Within scalar-relativistic ωB97M-V, the isolated neutral N–O diatomic system (head-on approach along the lowest potential curve found, at the stated c.m. energy) (remark: not checked against measurements) is found to have a closest-approach distance at 1000 eV of 0.2327 Å and a closest-approach distance at 3000 eV of 0.1281 Å.

Within scalar-relativistic MP2, an isolated pair of neutral O and Sn atoms (lowest electronic state found, head-on collision, by centre-of-mass energy) (remark: not checked against measurements) is found to have a closest-approach distance at 1 eV of 1.411 Å, a closest-approach distance at 3 eV of 1.374 Å, a closest-approach distance at 10 eV of 1.282 Å, a closest-approach distance at 30 eV of 1.136 Å, a closest-approach distance at 100 eV of 0.905 Å and a closest-approach distance at 300 eV of 0.678 Å.

Within scalar-relativistic CCSD(T), the isolated neutral Pd–Au diatomic system (head-on approach along the lowest potential curve found, at the stated c.m. energy) (remark: not checked against measurements) is found to have a closest-approach distance at 1 eV of 2.012 Å, a closest-approach distance at 3 eV of 1.909 Å, a closest-approach distance at 10 eV of 1.726 Å, a closest-approach distance at 30 eV of 1.507 Å and a closest-approach distance at 100 eV of 1.236 Å.

Within scalar-relativistic Hartree-Fock, the isolated neutral Nb–Te diatomic system (head-on approach along the lowest potential curve found, at the stated c.m. energy) (remark: not checked against measurements) is found to have a closest-approach distance at 1 eV of 2.128 Å, a closest-approach distance at 3 eV of 2.021 Å, a closest-approach distance at 10 eV of 1.819 Å, a closest-approach distance at 30 eV of 1.568 Å, a closest-approach distance at 100 eV of 1.251 Å and a closest-approach distance at 300 eV of 0.964 Å.

Within scalar-relativistic PBE0, the isolated neutral Tc–Bi diatomic system (head-on approach along the lowest potential curve found, at the stated c.m. energy) (remark: not checked against measurements; lacks spin-orbit coupling, which matters here) is found to have a closest-approach distance at 1 eV of 2.064 Å, a closest-approach distance at 3 eV of 1.968 Å, a closest-approach distance at 10 eV of 1.791 Å, a closest-approach distance at 30 eV of 1.563 Å and a closest-approach distance at 100 eV of 1.270 Å.

Within scalar-relativistic r2SCAN, the isolated neutral P–Cr diatomic system (head-on approach along the lowest potential curve found, at the stated c.m. energy) (remark: not checked against measurements) is found to have a closest-approach distance at 1 eV of 1.645 Å, a closest-approach distance at 3 eV of 1.559 Å, a closest-approach distance at 10 eV of 1.388 Å, a closest-approach distance at 30 eV of 1.163 Å, a closest-approach distance at 100 eV of 0.908 Å and a closest-approach distance at 300 eV of 0.687 Å.

Within scalar-relativistic Hartree-Fock, the isolated neutral Ge–Xe diatomic system (head-on approach along the lowest potential curve found, at the stated c.m. energy) (remark: not checked against measurements) is found to have a closest-approach distance at 1000 eV of 0.666 Å and a closest-approach distance at 3000 eV of 0.470 Å.

the isolated neutral N–Nb diatomic system (head-on approach along the lowest potential curve found, at the stated c.m. energy) was studied in scalar-relativistic MP2 (remark: not checked against measurements; less sure, as one determinant describes the pair poorly), where its closest-approach distance at 100 eV equals 0.820 Å.

Within scalar-relativistic Hartree-Fock, the isolated neutral Se–Sb diatomic system (head-on approach along the lowest potential curve found, at the stated c.m. energy) (remark: not checked against measurements) is found to have a closest-approach distance at 1000 eV of 0.670 Å and a closest-approach distance at 3000 eV of 0.4726 Å.

the isolated neutral Co–Nb diatomic system (head-on approach along the lowest potential curve found, at the stated c.m. energy) was studied in scalar-relativistic MP2 (remark: not checked against measurements; less sure, as one determinant describes the pair poorly; far from CCSD(T), as second order isn't enough), where its closest-approach distance at 1 eV equals 1.433 Å, its closest-approach distance at 3 eV equals 1.401 Å, its closest-approach distance at 10 eV equals 1.322 Å and its closest-approach distance at 30 eV equals 1.191 Å.

a pair of neutral Ba atoms in vacuum (head-on approach along the lowest potential curve found, at the stated c.m. energy) was studied in scalar-relativistic CCSD(T) (remark: not checked against measurements; less sure, as one determinant describes the pair poorly), where its closest-approach distance at 1 eV equals 3.153 Å.

Within scalar-relativistic Hartree-Fock, the isolated neutral Mn–Ag diatomic system (head-on approach along the lowest potential curve found, at the stated c.m. energy) (remark: not checked against measurements) is found to have a closest-approach distance at 1000 eV of 0.605 Å and a closest-approach distance at 3000 eV of 0.426 Å.

the isolated neutral Be–Au diatomic system (head-on approach along the lowest potential curve found, at the stated c.m. energy) was studied in scalar-relativistic LDA (remark: not checked against measurements), where its closest-approach distance at 1000 eV equals 0.3964 Å and its closest-approach distance at 3000 eV equals 0.2539 Å.

Within scalar-relativistic CCSD(T), an isolated pair of neutral Cl and Cr atoms (lowest electronic state found, head-on collision, by centre-of-mass energy) (remark: not checked against measurements) is found to have a closest-approach distance at 1 eV of 1.635 Å, a closest-approach distance at 3 eV of 1.566 Å, a closest-approach distance at 10 eV of 1.412 Å, a closest-approach distance at 30 eV of 1.190 Å, a closest-approach distance at 100 eV of 0.914 Å and a closest-approach distance at 300 eV of 0.700 Å.

Within scalar-relativistic CCSD(T), an isolated pair of neutral Ne and Pd atoms (lowest electronic state found, head-on collision, by centre-of-mass energy) (remark: not checked against measurements) is found to have a closest-approach distance at 1 eV of 1.922 Å, a closest-approach distance at 3 eV of 1.678 Å, a closest-approach distance at 10 eV of 1.424 Å, a closest-approach distance at 30 eV of 1.191 Å, a closest-approach distance at 100 eV of 0.930 Å and a closest-approach distance at 300 eV of 0.696 Å.

Within scalar-relativistic ωB97M-V, a pair of neutral Mg atoms in vacuum (head-on approach along the lowest potential curve found, at the stated c.m. energy) (remark: not checked against measurements) is found to have a closest-approach distance at 1000 eV of 0.346 Å and a closest-approach distance at 3000 eV of 0.2116 Å.